Calculated properties

N_O-H complex near the a-Al2O3/a-In3GaZn2O8 interface, a-In3GaZn2O8 side of interface 1, d = 6.9 Å; r2SCAN (remark: one site in one model; one charge is only metastable; the glass itself may hold the carrier; includes a wider rearrangement of the stack; an unsure charge correction; its depth differs with its charge; the same calculation in HSE06 missed its lab check); transition level above valence band of amorphous In3GaZn2O8 (+5/+4) 1.28 eV